Calculated properties

- orthorhombic Mg6Zn2S3O2SeTe2 in Pmm2: MS0 (remark: doubtful: it includes the strain energy of another functional's geometry) Zn8S3O2SeTe2–Mg8S3O2SeTe2 mixing energy (Pmm2 endmembers as reference) 49.32 meV atom⁻¹
- Mg4Zn4S3O2SeTe2 in Pmm2: LDA (remark: doubtful: it includes the strain energy of another functional's geometry) Zn8S3O2SeTe2–Mg8S3O2SeTe2 mixing energy (Pmm2 endmembers as reference) 11.00 meV atom⁻¹